Computed values

At the LDA level, NiSi3P4 (I-42m) (+4.5% uniaxial strain along [110], other dimensions held) shows an average nearest-neighbor distance of 2.203 Å, a shortest Ni nearest-neighbour distance of 2.152 Å and a maximum first-shell Ni–neighbour separation r_max of 2.163 Å.
At the PW91 level, cubic CGaNi₃ (Pm3̄m) shows a near-Fermi-level density of states (DOS, window half-width ≈ 0.2 eV) of 0.448 states/eV per atom.